Within PBEsol, the solute Co on the (111) surface of Ir [Fm-3m] (unreconstructed, with the B step (close-packed, with a triangular microfacet), on the vicinal (332) surface with terraces 12.5 Å wide, one Co per 8.1 Å of step, with Co in place of a step-edge Ir atom) (remark: converged only to about 0.04 eV) is found to have a change in the work function from the clean surface's of 0.12 eV.